OH-terminated amorphous HfO2 (6.7 OH nm⁻²), reaction [C3H4F3S]* + HfCl4 → Cl* + [C3H4F3S]HfCl3 at a full inhibitor layer of CF3C2H4SH (bound by CF3C2H4SH + OH* → C3H4SF3* + H2O; 3.3 per nm²), less one molecule per cell,, 1.19 nm² cell; rev-vdW-DF2//r²SCAN+rVV10 (remark: not checked against measurements; one patch of a glass that a learned potential made); ΔE, separated reactants → separated products: 0.57 eV
bare Mo(110), reaction [C2H5O]* + Ru(tmm)(CO)3 → [C2H5O]Ru(tmm)(CO)2* + CO (Ru(tmm)(CO)3 = tricarbonyl(trimethylenemethane)ruthenium) at a full inhibitor layer of ethanol (bound by EtOH → C2H5O* + ½ H2; 5.9 per nm²), less one molecule per cell,, 1.54 nm² cell, gas at 10 Pa; transition-state theory on optB88-vdW//r²SCAN+rVV10 (remark: not checked against measurements; a lower path may exist; from a constrained structure, not a true saddle; the reference layer relaxed to a lower form; the top may be a constrained point on the way into the layer; with estimated vibrations); Arrhenius activation energy of the surface reaction starting from the adsorbed state at 250 °C: 0.96 eV; base-10 logarithm of the unimolecular rate constant from the adsorbed state in s⁻¹ at 250 °C: 4.2; log10 of the probability of reaction per gas-surface collision at 250 °C: -10.2
bare TiN(100), reaction MoO2(acac)2 → C10H13MoO6* + H* (by C-H scission, on the surface's metal atoms; MoO2(acac)2 = bis(acetylacetonato)dioxomolybdenum) at a full inhibitor layer of aniline (bound by aniline → C6H6N* + ½ H2; 4.5 per nm²), less one molecule per cell,, 1.78 nm² cell, gas at 10 Pa; transition-state theory on r²SCAN+rVV10 (remark: not checked against measurements; assumes that the H is carried off; from a constrained structure, not a true saddle; its electronic state is in doubt; other bonds change too; with estimated vibrations); log10 of the site-normalised net rate (s⁻¹) at 150 °C, parallel reactions not considered: -5.9; log10 of the site-normalised net rate (s⁻¹) at 250 °C, parallel reactions not considered: -5.9; log10 of the site-normalised net rate (s⁻¹) at 350 °C, parallel reactions not considered: -5.8
Si0.5Ge0.5(100) with OH on each dimer's Si and H on its Ge, on alternate sides of the row, reaction O-H* + Ru(tmm)(CO)3 → O-Ru(CO)3(tmm·H)* (Ru(tmm)(CO)3 = tricarbonyl(trimethylenemethane)ruthenium), 1.22 nm² cell, gas at 10 Pa; transition-state theory on r²SCAN+rVV10 (remark: this method missed its lab check on sticking probabilities; a lower path may exist; one random arrangement of the alloy; the saddle covers only part of the step; the saddle may be that of another motion); Arrhenius activation energy of the surface reaction starting from the adsorbed state at 250 °C: 0.96 eV; log10 A (s⁻¹), reaction from the adsorbed state, 250 °C: 12.0; base-10 logarithm of the unimolecular rate constant from the adsorbed state in s⁻¹ at 250 °C: 2.8; log10(k_−1/s⁻¹) for the reverse step at 250 °C: 2.7; lg(rf / s⁻¹) per site, reverse reaction excluded, T = 250 °C: -5.7
bare Ru(0001), reaction Ru(tmm)(CO)3 → Ru(tmm)(CO)2* + CO* (Ru(tmm)(CO)3 = tricarbonyl(trimethylenemethane)ruthenium) at a full inhibitor layer of (tert-butyl)(dimethylamino)dimethylsilane (bound by SiMe2(tBu)(NMe2) → SiC8H20N* + ½ H2; 1.9 per nm²), 1.57 nm² cell; optB88-vdW//r²SCAN+rVV10 (remark: not checked against measurements; the inhibitors move aside, over an unknown barrier); reaction energy before product desorption, relative to the separated reactants: -1.61 eV
dimerized Si(100)-(2×1) surface saturated with one Cl atom per dimer atom, MoCl5 adsorbed, 1.18 nm² cell; rev-vdW-DF2//r²SCAN+rVV10 (remark: not checked against measurements); energy change on adsorption of the intact molecule (negative if bound): -0.35 eV
disordered RuO2 adlayer on Ru(0001) with surface OH coverage of 3.8 per nm² (model of native RuOx on Ru), reaction RuCpEt(CO)2 → RuC7H5O2* + C2H5* (RuCpEt(CO)2 = dicarbonyl(cyclopentadienyl)(ethyl)ruthenium), 1.57 nm² cell; rev-vdW-DF2//r²SCAN+rVV10 (remark: not checked against measurements; its electronic state is in doubt; one patch of a glass that a learned potential made); reaction energy before product desorption, relative to the separated reactants, with the surface annealed: -1.51 eV
amorphous SiO2 with a methylated surface, used as a model of SiOCH, having 2.8 Si-CH3 and 1.4 OH per square nanometer, reaction C10H23Si* + H2 → C10H24Si + H* at a full inhibitor layer of (dimethylamino)dimethyl(octyl)silane (bound by SiMe2(nOct)(NMe2) + H* → SiC10H23* + C2H7N; 0.7 per nm²), 1.45 nm² cell, gas at 10 Pa; transition-state theory on optB88-vdW//r²SCAN+rVV10 (remark: r2SCAN+rVV10 missed its lab check on layers' densities and losses; one patch of a glass that a learned potential made; the slab may have a lower form); Arrhenius activation energy of the gaseous product's desorption step, 250 °C: 1.09 eV; 250 °C desorption rate constant of the gaseous product, as log10(k/s⁻¹): 8.0
amorphous Si3N4 with 4.3 NH2 and 4.3 NH per nm², carrying the product of N-H* + Ru(dmpd)2 → N-Ru(dmpd)* + Hdmpd, reaction Ru(dmpd)* + H2 → RuH* + Hdmpd, 1.16 nm² cell; r²SCAN+rVV10 (remark: not checked against measurements; its edge-sharing tetrahedra may be unusually reactive; one patch of a glass that a learned potential made; the precursor's own reaction is doubtful; the slab has a lower form); reaction energy before product desorption, relative to the separated reactants: 0.24 eV; ΔE, separated reactants → separated products: 2.49 eV; ΔE_des (gaseous product): 2.25 eV
bare C54-phase TiSi2(001), reaction Hf(MeCp)2Me(OMe) → Hf(MeCp)2Me* + OMe* (Hf(MeCp)2Me(OMe) = methoxo(methyl)bis(methylcyclopentadienyl)hafnium), 1.57 nm² cell; optB88-vdW//r²SCAN+rVV10 (remark: not checked against measurements; other bonds change too; the slab has a lower form); reaction energy before product desorption, relative to the separated reactants, with the surface annealed: -1.98 eV
amorphous Al2O3 with 7.2 OH per nm², reaction O-H* + Ru(acac)2(CO)2 → O-Ru(acac)(CO)2* + Hacac (Ru(acac)2(CO)2 = bis(acetylacetonato)dicarbonylruthenium), 2.22 nm² cell, gas at 10 Pa; transition-state theory on HSE06-D3(BJ)//r²SCAN+rVV10 (remark: not checked against measurements; one patch of a glass that a learned potential made; the slab has a lower form); Arrhenius activation energy of the gaseous product's desorption step, 250 °C: 1.30 eV; 250 °C desorption rate constant of the gaseous product, as log10(k/s⁻¹): 6.4
hydroxylated wurtzite ZnO(0001), with 5.6 bridging OH per nm², (cyclopentadienyl)tris(dimethylamido)hafnium adsorbed, 1.08 nm² cell; r²SCAN+rVV10 (remark: not checked against measurements; a lower, reacted state exists; includes a rearrangement of the surface; the adsorbed molecule has a nearly broken bond; the polar slab has an unscreened field); energy change on adsorption of the intact molecule (negative if bound): -2.30 eV
amorphous MoO3 with 4.1 OH per nm² (a model of molybdenum's native oxide), carrying the product of O-H* + Mo(NMe2)4 → O-Mo(NMe2)3* + HNMe2, H2 adsorbed, 1.46 nm² cell; optB88-vdW//r²SCAN+rVV10 (remark: not checked against measurements; includes a rearrangement of the surface; its electronic state is in doubt; one patch of a glass that a learned potential made; the precursor's own reaction is doubtful); energy change on adsorption of the intact molecule (negative if bound): -0.16 eV
bare cubic TaN(100), distorted, MoCl5 adsorbed on a full inhibitor layer of butylphosphonic acid (bound by BuPO3H2 → PC4H10O3* + ½ H2; 5.2 per nm²), 1.54 nm² cell; transition-state theory on r²SCAN+rVV10 (remark: not checked against measurements; each molecule is taken to wait as the bound ion; its electronic state is in doubt; the adsorbed precursor is ionized, so this holds only at about one per cell; the ideal slab's distortion is peculiar to this cell; with estimated vibrations); Arrhenius Ea for molecular desorption at 400 °C: 2.05 eV; log10 A (s⁻¹), molecular desorption, 400 °C: 16.8; common logarithm of k_des in s⁻¹ for the molecularly adsorbed species leaving intact at 250 °C: -3.0; common logarithm of k_des in s⁻¹ for the molecularly adsorbed species leaving intact at 400 °C: 1.5; common logarithm of k_des in s⁻¹ for the molecularly adsorbed species leaving intact at 550 °C: 4.3
Cu (111), bare, reaction C8H18O3P* + H2O → OctPO3H2 + OH* at a full inhibitor layer of octylphosphonic acid (bound by OctPO3H2 → PC8H18O3* + ½ H2; 5.4 per nm²), 1.48 nm² cell, gas at 10 Pa; transition-state theory on optB88-vdW//r²SCAN+rVV10 (remark: r2SCAN+rVV10 missed its lab check on layers' densities and losses; a higher saddle may lie on the way; an unconfirmed saddle; includes a rearrangement of the surface; other bonds change too; with estimated vibrations); log10 of the site-normalised net rate (s⁻¹) at 150 °C, parallel reactions not considered: -12.1; log10 of the site-normalised net rate (s⁻¹) at 250 °C, parallel reactions not considered: -7.7; log10 of the site-normalised net rate (s⁻¹) at 350 °C, parallel reactions not considered: -4.8; log10 of the site-normalised net rate (s⁻¹) at 450 °C, parallel reactions not considered: -3.5
W(110), with half a layer of O in threefold hollows (2×1), reaction Ru(EtCp)2 → Ru(EtCp)* + EtCp* (Ru(EtCp)2 = bis(ethylcyclopentadienyl)ruthenium), 1.13 nm² cell; r²SCAN+rVV10 (remark: this method missed its lab check on barriers; the saddle covers only part of the step); energy barrier with respect to the adsorbed state: 1.28 eV; apparent activation energy relative to the separated reactants: 0.23 eV
Mo(cht)(CO)3-dosed a-TiO2, 4.1 OH/nm², i.e. O-H* + Mo(cht)(CO)3 → O-Mo(CO)3(cht·H)*, reaction Mo(CO)3(cht·H)* + H2 → Mo(CO)2(cht·H)(H2)* + CO, 1.46 nm² cell, gas at 10 Pa; transition-state theory on optB88-vdW//r²SCAN+rVV10 (remark: not checked against measurements; a lower path may exist; one patch of a glass that a learned potential made; the ligand could probably leave far faster unaided); log10 of the site-normalised net rate (s⁻¹) at 150 °C, parallel reactions not considered: -7.0; log10 of the site-normalised net rate (s⁻¹) at 250 °C, parallel reactions not considered: -4.7; log10 of the site-normalised net rate (s⁻¹) at 350 °C, parallel reactions not considered: -3.2; log10 of the site-normalised net rate (s⁻¹) at 450 °C, parallel reactions not considered: -2.2
hydroxylated m-ZrO2(-111), bridging OH coverage 4.5 nm⁻², HfCl4 adsorbed on a full inhibitor layer of acetylacetone (enol) (bound by Hacac + OH* → C5H7O2* + H2O; 3.0 per nm²), less one molecule per cell,, 1.33 nm² cell; transition-state theory on HSE06-D3(BJ)//r²SCAN+rVV10 (remark: not checked against measurements; the reference layer relaxed to a lower form; with estimated vibrations); common logarithm of k_des in s⁻¹ for the molecularly adsorbed species leaving intact at 150 °C: -8.2; common logarithm of k_des in s⁻¹ for the molecularly adsorbed species leaving intact at 250 °C: -2.9; common logarithm of k_des in s⁻¹ for the molecularly adsorbed species leaving intact at 350 °C: 0.6
bare Ru(0001) versus α-cristobalite SiO2(101) with 4.9 Cl per nm², initial uptake of bis(cyclopentadienyl)ruthenium with no inhibitor, precursor at 10 Pa; transition-state theory on optB88-vdW//r²SCAN+rVV10 (no better than guessing on published processes) (remark: r2SCAN+rVV10 missed its lab check on sticking probabilities; first steps on ideal surfaces, not a film's selectivity; the limits are for a further step that takes 1 s or no time; this approach missed its lab check on selectivity; uptake on Ru(0001) may be too high); lower limit of log10 of the uptake rate on Ru(0001) over that on chlorinated cristobalite (150 °C): 66.0; lower limit of log10 of the uptake rate on Ru(0001) over that on chlorinated cristobalite (250 °C): 54.3; lower limit of log10 of the uptake rate on Ru(0001) over that on chlorinated cristobalite (350 °C): 46.3; upper limit of log10 of the uptake rate on Ru(0001) over that on chlorinated cristobalite (150 °C): 71.5; upper limit of log10 of the uptake rate on Ru(0001) over that on chlorinated cristobalite (250 °C): 60.9; upper limit of log10 of the uptake rate on Ru(0001) over that on chlorinated cristobalite (350 °C): 53.7
(0001) surface of wurtzite CoO bearing 5.7 bridging OH groups per square nanometre, representing cobalt native oxide, reaction O-[C6H11]* + MoO2Cl2 → O-MoOCl2(O[C6H11])* at a full inhibitor layer of 3-hexyne (bound by hexyne + H* → C6H11*; 2.8 per nm²), less one molecule per cell,, 1.40 nm² cell; r²SCAN+rVV10 (remark: not checked against measurements; other bonds change too); reaction energy before product desorption, relative to the separated reactants: -1.86 eV
bare TiC(100) versus amorphous SiO2 with 4.1 OH per nm², initial uptake of MoOCl4 with no inhibitor, precursor at 10 Pa; transition-state theory on optB88-vdW//r²SCAN+rVV10 (no better than guessing on published processes) (remark: r2SCAN+rVV10 missed its lab check on sticking probabilities; first steps on ideal surfaces, not a film's selectivity; one patch of a glass that a learned potential made; the slab has a lower form; this approach missed its lab check on selectivity; uptake on TiC(100) may be too high); log10(rate on TiC(100) / rate on SiO2) at 250 °C: 1.1; log10(rate on TiC(100) / rate on SiO2) at 400 °C: 1.9; log10(rate on TiC(100) / rate on SiO2) at 550 °C: 2.4